Formula  Symmetry  Case  Method  Remark  Result
Ta2C  #164  Al in solid solution, rich limits set by the pure elements or spontaneous vacancies, ignoring other compounds  PBEsol on r2SCAN geometries  the same calculation in r2SCAN missed its lab check  Q (V_Ta mechanism, equilibrium, Ta-rich, from the most stable site) 8.52 eV; activation energy for Ta-vacancy-mediated diffusion at equilibrium under C-rich conditions, referenced to the most stable site 7.52 eV
one hafnium atom incorporated on the niobium sublattice of NbSi2 at 3.3 Å below the silicon-terminated (10-12) face  -  -  BEEF-vdW on rescaled rev-vdW-DF2 geometries  the same calculation in rev-vdW-DF2 missed its lab check on pure metals  substitutional energy of Hf at the Nb site (μ_Hf and μ_Nb from the pure solids) 0.22 eV; solute segregation energy (zero at the corresponding site 4.1 Å deep, negative where this site is more stable) -0.09 eV
CH2CH2CHC(a) → CHCH2CHC(a) + H(a) on the Ru(0001) facet  -  -  harmonic transition-state theory on r2SCAN+rVV10//rev-vdW-DF2  the same calculation in rev-vdW-DF2 missed its lab check on barriers  log10 kf(200 °C) in s⁻¹ 10.2; log10 kf(300 °C) in s⁻¹ 10.7; log10 kf(400 °C) in s⁻¹ 11.1; lg(k_rev/s⁻¹) at 300 °C, site-normalised, unit coverages 6.2
amorphous SiO2 with 4.1 OH per nm²  -  C atom (in C7H18NSi, which has no bond to the surface; bonded to 2 H, N and C; one of 2 alike) of reacted trimethyl(pyrrolidino)silane (turned into C7H18NSi (with H from the slab, with no bond to the surface)), coverage 0.69 per nm²  r2SCAN on r2SCAN+rVV10 geometries  one small patch, and a learned potential made the glass; the surface is metastable, as it has a lower form; other products may be lower  net Bader charge of the carbon atom in the ground state 0.23 e; atoms-in-molecules (AIM) charge on C with the core vacancy present and its charge counted -0.78 e; adsorbate's uptake of Bader electrons in response to core ionisation (overstates the charge transfer) 0.07; spread of initial-state C 1s binding-energy shifts over like sites (maximum minus minimum) 0.07 eV
Si0.75Ge0.25(001)/SiO2 heterostructure with the Si0.75Ge0.25 epitaxially strained to Si  -  Si atom (bonded to 1 H at 1.54 Å and 3 Si at 2.35 to 2.37 Å; bonded to the added H; 1.5 Å into the Si0.75Ge0.25 from the interface) at interstitial H (charge -1; 0.5 Å into the Si0.75Ge0.25 from the interface) in a stack  HSE06 ΔSCF  atoms' shifts narrowly missed their lab check; one small model of the interface; the alloy is an ordered stand-in; the frozen core made Si's shifts 12% too large in test molecules  Si 2p core-level shift relative to the same atom in the defect-free structure -0.58 eV
Mg at the Σ3 (112)[1-10] symmetric tilt grain boundary (coherent twin) in bcc Mo  -  substituting for Mo, 2.74 solute atoms per nm²  PBEsol + Landauer transport  the same calculation in r2SCAN missed its lab check on pure metals' clean boundaries; the solute hardly binds there; the solute's site lies off the boundary plane; may not be converged  excess specific resistance relative to the clean boundary 0.159 fΩ m²; RA 0.807 fΩ m²; average probability of electron reflection 50.0 %; areal Landauer conductance 0.6193 ×10¹⁵ S/m²
gas-phase dissociative electron attachment e⁻ + MeOCH2CH2OMe → CH2OMe⁻ (rearranged) + CH2OMe  -  parent molecule: 1,2-dimethoxyethane  B2GP-PLYP-D3(BJ)//ωB97X-D3(BJ)  not checked against measurements  thermodynamic energy threshold E_thr at 0 K 1.62 eV
single Mn atom on suspended graphene with a hexavacancy (one C6 ring missing) whose 6 rim atoms are each saturated with one F  -  at the transition state for passing through  r2SCAN+rVV10  the spin state depends on the k-mesh; the top is a crossing of two electronic states  Hirshfeld-partitioned spin magnetization on Mn 5.03 μB; total magnetic moment 5.14 μB